## VPt₂/Si(110) stack
r2SCAN with HSE06 band edges results
remark: this method failed its lab check
n-type Schottky barrier height: 0.64 eV
p-type Schottky barrier height: 0.48 eV

## monoclinic Ni₃Sn₄(201̄)/zircon-type HfSiO₄(100)
r2SCAN+rVV10 with HSE06 band edges results
remark: this method failed a lab check: a barrier's change between two metals on one substrate
n-type Schottky barrier height: 2.54 eV
p-type Schottky barrier height: 4.75 eV

## TiCr₂/AlSb(001) stack
r2SCAN with HSE06 band edges results
remark: this method failed its lab check
n-type Schottky barrier height: 1.07 eV
p-type Schottky barrier height: 0.51 eV

## MoN/CdTe(001) stack
r2SCAN with HSE06 band edges results
remark: this method failed a lab check: a barrier's change between two contacts on one III–V crystal; this method failed a lab check: a barrier's change between two nitrides or other such compounds on Si or Ge
n-type Schottky barrier height: 0.48 eV
p-type Schottky barrier height: 0.76 eV

## Pd₂B/c-BN(001) stack
r2SCAN with HSE06 band edges results
remark: this method failed its lab check
n-type Schottky barrier height: 2.90 eV
p-type Schottky barrier height: 2.88 eV

## orthorhombic HfSi(110)/SiC(110) (F4̄3m)
r2SCAN+rVV10 with HSE06 band edges results
remark: this method failed a lab check: a barrier's change between two metals on one substrate
n-type Schottky barrier height: 0.17 eV
p-type Schottky barrier height: 2.05 eV

## ScCu₂Ga/AlGaN₂(0001) stack
r2SCAN with HSE06 band edges results
remark: this method failed its lab check
n-type Schottky barrier height: 1.52 eV
p-type Schottky barrier height: 2.66 eV

## fcc Th(110)/orthorhombic MgSiN₂(010)
r2SCAN+rVV10 with HSE06 band edges results
remark: this method failed a lab check: a barrier's change between two metals on one substrate
n-type Schottky barrier height: 2.49 eV
p-type Schottky barrier height: 3.10 eV

## LaPd₅/Ge(110) stack
r2SCAN with HSE06 band edges results
remark: this method failed its lab check
n-type Schottky barrier height: 0.69 eV
p-type Schottky barrier height: -0.04 eV

## rhombohedral B₁₃C₂(011̄2)/orthorhombic Ge₂ON₂(110)
r2SCAN+rVV10 with HSE06 band edges results
remark: this method failed a lab check: a barrier's change between two metals on one substrate
n-type Schottky barrier height: 0.49 eV
p-type Schottky barrier height: 3.97 eV

## Mg₂SiO₄(100) with a Re(0001) overlayer
r2SCAN+rVV10 with HSE06 band edges results
n-type Schottky barrier height: 3.12 eV

## Zr(0001) on ThO2(111) (fluorite structure)
r2SCAN+rVV10 with HSE06 band edges results
n-type Schottky barrier height: 1.49 eV

## hexagonal Cr₂AlC(0001)/CaFe2O4-type SrIn₂O₄(001)
r2SCAN+rVV10 with HSE06 band edges results
remark: this method failed a lab check: a barrier's change between two metals on one substrate
n-type Schottky barrier height: -0.03 eV
p-type Schottky barrier height: 3.52 eV

## bcc Nb(100)/rhombohedral CaMgC₂O₆(101̄4)
r2SCAN+rVV10 with HSE06 band edges results
remark: this method failed a lab check: a barrier's change between two metals on one substrate
n-type Schottky barrier height: 1.99 eV
p-type Schottky barrier height: 5.21 eV

## TeO₂(101) with a TiN(001) overlayer
r2SCAN+rVV10 with HSE06 band edges results
n-type Schottky barrier height: 1.37 eV

## Ni₃Ge/Ga₂AsSb(001) stack
r2SCAN with HSE06 band edges results
remark: this method failed its lab check
n-type Schottky barrier height: 0.19 eV
p-type Schottky barrier height: 0.22 eV

## TiPt₃/InGaAs₂(001) stack
r2SCAN with HSE06 band edges results
remark: this method failed its lab check
n-type Schottky barrier height: 0.01 eV
p-type Schottky barrier height: 0.50 eV

## bcc Ta(110)/monoclinic LaVO₄(010)
r2SCAN+rVV10 with HSE06 band edges results
remark: this method failed a lab check: a barrier's change between two metals on one substrate
n-type Schottky barrier height: 0.64 eV
p-type Schottky barrier height: 4.48 eV

## ZnO(101̄0) with a CuZn(110) overlayer
r2SCAN+rVV10 with HSE06 band edges results
n-type Schottky barrier height: 0.32 eV

## PtSn₄/CdZnTe₂(001) stack
r2SCAN with HSE06 band edges results
remark: this method failed its lab check
n-type Schottky barrier height: 0.55 eV
p-type Schottky barrier height: 0.93 eV

## PtTe2 on SiGe(110)
r2SCAN with HSE06 band edges results
remark: this method failed its lab check
n-type Schottky barrier height: 0.81 eV
p-type Schottky barrier height: 0.23 eV

## β-gallia-type Ga₂O₃(010) with a Mo(110) overlayer
r2SCAN+rVV10 with HSE06 band edges results
remark: the interface didn't stay intact
n-type Schottky barrier height: 0.31 eV

## VSi₂/Si(111) stack
r2SCAN with HSE06 band edges results
remark: this method failed its lab check
n-type Schottky barrier height: 0.55 eV
p-type Schottky barrier height: 0.57 eV
expt.: VSi2 on Si: Schottky barrier for electrons = 0.65 eV (n-type)

## hexagonal Mg(0001)/cubic SrTiO₃(100)
r2SCAN+rVV10 with HSE06 band edges results
remark: this method failed a lab check: a barrier's change between two metals on one substrate
n-type Schottky barrier height: 0.05 eV
p-type Schottky barrier height: 3.28 eV